First-principles data

a Si vacancy near the interface of coherently strained Si0.5Ge0.5 on a Si(001) substrate (3.4 Å into the Si from interface 1, at a site bonded to 4 Si) was studied in HSE06 (remark: one site in one model; one charge is only metastable; this method missed its lab check), where its vertical transition level relative to the valence band maximum of Si0.5Ge0.5, q = +2 → +1 equals -0.29 eV, its relaxation energy after the vertical transition from charge +2 to +1 equals 0.12 eV and its mass-weighted displacement ΔQ between charge states +2 and +1 equals 4.2 amu^½ Å. Within HSE06, a Ge-centred dangling bond with Si₂Ge back-bonds near the SiO2/Si0.5Ge0.5(001) interface with Si0.5Ge0.5 at its own relaxed lattice constant (0.5 Å into the Si0.5Ge0.5 from interface 2) (remark: one site in one model; one charge is only metastable; this method failed its lab check on Si and SiC) is found to have a vertical transition level relative to the valence band maximum of Si0.5Ge0.5, q = +1 → 0 of 0.30 eV, a relaxation energy after the vertical transition from charge +1 to 0 of 0.78 eV and a mass-weighted displacement ΔQ between charge states +1 and 0 of 4.8 amu^½ Å.